Calculated properties

* GaRh5S8 in F222, H(i)⁰, 28-atom simulation cell: PBEsol density of states within about 0.4 eV of the Fermi level 0.445 states/eV per atom
* Ge4La2MgRh3 in P-4m2, K(La), on 1 of 8 sublattice sites: r²SCAN density of states within about 0.4 eV of the Fermi level 0.589 states/eV per atom
* Au2InY2 in P4/mbm, V(Au)⁰, 30-atom simulation cell: GAM density of states within about 0.4 eV of the Fermi level 0.694 states/eV per atom
* AlRu4TaTi2 in R3m, Nb(Ta), on 1 of 4 sublattice sites: r²SCAN density of states within about 0.4 eV of the Fermi level 0.135 states/eV per atom
* HfSbTi in P4/nmm, V(Hf)⁰, 24-atom simulation cell: HSE06 density of states within about 0.4 eV of the Fermi level 0.524 states/eV per atom
* TiAl3-type InPd3, As(In), on 1 of 8 sublattice sites: r²SCAN density of states within about 0.4 eV of the Fermi level 0.399 states/eV per atom
* Mg2La3In in C2/m: HSE06 density of states within about 0.4 eV of the Fermi level 0.793 states/eV per atom
* Sr2Mg3GaSn4 in P-4m2: LDA density of states within about 0.4 eV of the Fermi level 0.311 states/eV per atom
* MoV10 in C2/m: PBEsol density of states within about 0.4 eV of the Fermi level 1.472 states/eV per atom, shear modulus (Hill average) 41.36 GPa, Young's modulus (Hill average) 116.2 GPa, Poisson's ratio (Hill average) 0.405, longitudinal speed of sound in a polycrystal 6.107 km/s, transverse speed of sound in a polycrystal 2.439 km/s
* Au4ScZn3 in P4/mmm, V(Zn)⁰ (site 3 of 3), 32-atom simulation cell: r²SCAN density of states within about 0.4 eV of the Fermi level 0.358 states/eV per atom
* 4Hb-S2Ta, Gd(Ta) (site 1 of 2), on 1 of 12 sublattice sites: r2SCAN+D3(BJ) density of states within about 0.4 eV of the Fermi level 0.423 states/eV per atom, spin polarisation near the Fermi level -15.36 %, net spin moment of the cell 10.76 μB, largest spin moment on one atom 6.992 μB
* AgCu5Ni in I4mm: HSE06 density of states within about 0.4 eV of the Fermi level 0.285 states/eV per atom
* GaIr4MoRh2 in P4/mmm: r2SCAN+D3(BJ) density of states within about 0.4 eV of the Fermi level 0.585 states/eV per atom, energy of mixing from MoRh6Ga and MoIr6Ga in the P4/mmm structure -12.42 meV/atom
* hP12-B2W, Se(B) (site 3 of 3), on 1 of 32 sublattice sites: PBEsol density of states within about 0.4 eV of the Fermi level 0.270 states/eV per atom
* Co3La3Sb in P63/m, Ge(Sb), on 1 of 4 sublattice sites: r2SCAN+rVV10 (remark: doubtful: the cells may differ in a second way, such as a distortion that only some of them made, so their differences needn't come from the stated change) density of states within about 0.4 eV of the Fermi level 0.824 states/eV per atom, spin polarisation near the Fermi level -32.88 %, net spin moment of the cell 11.26 μB, largest spin moment on one atom 1.676 μB
* GeSi15 in R3, Sb substituting for Si (site 5 of 7), 1 in 30: GFN1-xTB (tight binding) density of states within about 0.4 eV of the Fermi level 0.250 states/eV per atom
* AsAuC2Mn4 in P-6m2, V(Mn)⁰ (site 2 of 2), 32-atom simulation cell: r2SCAN+rVV10 density of states within about 0.4 eV of the Fermi level 0.466 states/eV per atom, spin polarisation near the Fermi level -25.51 %, net spin moment of the cell 36.94 μB, largest spin moment on one atom 2.749 μB
* AsCrMn in P4/nmm, Mg(Mn), on 1 of 8 sublattice sites: PBEsol density of states within about 0.4 eV of the Fermi level 0.832 states/eV per atom, spin polarisation near the Fermi level -2.33 %, net spin moment of the cell 2.517 μB, largest spin moment on one atom 2.878 μB
* NbS4Se2Sn2 in C2/m: rVV10 density of states within about 0.4 eV of the Fermi level 0.360 states/eV per atom, energy of mixing from NbSn2S6 and NbSn2Se6 in the C2/m structure 9.485 meV/atom
* D019 InNi3, Ga(In), on 1 of 6 sublattice sites: PBEsol density of states within about 0.4 eV of the Fermi level 1.158 states/eV per atom, net spin moment of the cell 2.91 μB, largest spin moment on one atom 0.183 μB
* Co6Cu3NiRu6 in Fmm2: r²SCAN density of states within about 0.4 eV of the Fermi level 0.889 states/eV per atom, spin polarisation near the Fermi level -5.21 %, largest spin moment on one atom 2.051 μB
* Rh6VW in P-6m2, Nb(V), on 1 of 6 sublattice sites: HSE06 density of states within about 0.4 eV of the Fermi level 0.515 states/eV per atom
* CuPt2 in P3m1: r2SCAN+SOC density of states within about 0.4 eV of the Fermi level 0.757 states/eV per atom
* tetragonal FeSi2: LDA density of states within about 0.4 eV of the Fermi level 0.415 states/eV per atom
* TiF3 in Pm-3m, Hf substituting for Ti, 1 in 8: PBEsol density of states within about 0.4 eV of the Fermi level 0.523 states/eV per atom, spin polarisation near the Fermi level 94.05 %, net spin moment of the cell 8 μB, largest spin moment on one atom 0.913 μB
* BaO3Os in Pm-3m, Sb(Os), on 1 of 7 sublattice sites: vdW-DF density of states within about 0.4 eV of the Fermi level 0.581 states/eV per atom, spin polarisation near the Fermi level 1.99 %, net spin moment of the cell 4.65 μB, largest spin moment on one atom 0.502 μB
* Pd15AuIn4 in P4/mmm, neutral In vacancy (site 1 of 2), 40-atom cell: SG4 density of states within about 0.4 eV of the Fermi level 0.923 states/eV per atom
* RuRhAl2 in Fm-3m, Ni substituting for Rh, 1 in 8: HSE06 (remark: doubtful) density of states within about 0.4 eV of the Fermi level 0.224 states/eV per atom
* L12 CoNi3 in Pm-3m: PBEsol density of states within about 0.4 eV of the Fermi level 1.344 states/eV per atom, spin polarisation near the Fermi level -75.28 %, largest spin moment on one atom 1.745 μB; vs measured: CoNi3 (Fm-3m): ordered moment 1.9 μB (for Co, neutron diffraction)
* Ge5SiSn2 in Pm, As(Sn) (next to 2 Ge and 2 Si), doped with 25% arsenic: r2SCAN+SOC density of states within about 0.4 eV of the Fermi level 0.199 states/eV per atom
* MoSi3Ti4 in Cmmm, Ti(Mo)⁰, 32-atom simulation cell: r2SCAN+D3(BJ) density of states within about 0.4 eV of the Fermi level 0.728 states/eV per atom
* Co3MoRh3Ta in P-6m2, Co(Rh)⁰, 24-atom simulation cell: HSE12 density of states within about 0.4 eV of the Fermi level 0.314 states/eV per atom, spin polarisation near the Fermi level -11.48 %, largest spin moment on one atom 2.025 μB